Formula; Symmetry; System; Theory; Remark; Result
MnRhPtAl intermetallic; F4̄3m; (110) surface plane, 6.4 Å slab; WC; -; "electronic DOS in a window of about ±0.2 eV centered on the Fermi energy 0.678 states/eV per atom; spin polarisation of the electronic states near the Fermi level -1.99 %; maximum site-projected spin moment 3.796 μB"
Sc₆RuGa₂ intermetallic; P6̄2m; (101̄0) surface plane, 19.8 Å slab; r2SCAN+SOC; -; electronic DOS in a window of about ±0.2 eV centered on the Fermi energy 1.100 states/eV per atom
CaMgIn; P4/nmm; (100) surface, 13.3 Å film; r2SCAN+SOC; doubtful; electronic DOS in a window of about ±0.2 eV centered on the Fermi energy 0.487 states/eV per atom
HfAu₅Zn₄ intermetallic; P4/mmm; (110) surface plane, 8.8 Å slab; r2SCAN meta-GGA; -; electronic DOS in a window of about ±0.2 eV centered on the Fermi energy 0.394 states/eV per atom
Ca₄S₃ (calcium sulfide); R3̄m; (101̄1) surface plane, 10.2 Å slab; r2SCAN+D3(BJ)-ATM; -; electronic DOS in a window of about ±0.2 eV centered on the Fermi energy 0.312 states/eV per atom
TaWS₂Se₂; Cm; 2D sheet, 3 ML; DFT-LDA; -; electronic DOS in a window of about ±0.2 eV centered on the Fermi energy 0.504 states/eV per atom
PdNi₃ intermetallic; C2/m; (010) surface plane, 6.4 Å slab; DFT-LDA; -; "electronic DOS in a window of about ±0.2 eV centered on the Fermi energy 1.843 states/eV per atom; spin polarisation of the electronic states near the Fermi level -77.11 %; maximum site-projected spin moment 0.817 μB"
TaAu5; Amm2; -; DFT (PBEsol); -; "electronic DOS in a window of about ±0.2 eV centered on the Fermi energy 0.439 states/eV per atom; G_Hill 42.01 GPa; Hill-averaged Young's modulus 117.2 GPa; Poisson's ratio (Voigt–Reuss–Hill average) 0.396; speed of sound (longitudinal, polycrystalline) 3.579 km/s; transverse elastic wave velocity in the polycrystal 1.488 km/s"
Ti₄Co₅Ag intermetallic; P4/mmm; (110) surface plane, 4.2 Å slab; HSE06 hybrid DFT; -; electronic DOS in a window of about ±0.2 eV centered on the Fermi energy 0.644 states/eV per atom
AuSn intermetallic; Pnma; (100) surface plane, 4.3 Å slab; r2SCAN+rVV10; -; electronic DOS in a window of about ±0.2 eV centered on the Fermi energy 0.514 states/eV per atom
Sc3GaO; Cmcm; (110) surface, 9.5 Å film; HISS; -; electronic DOS in a window of about ±0.2 eV centered on the Fermi energy 0.451 states/eV per atom
epsilon-FeSi-type nickel monosilicide; -; (001) surface plane, 4.5 Å slab; DFT (PBEsol); doubtful; electronic DOS in a window of about ±0.2 eV centered on the Fermi energy 0.434 states/eV per atom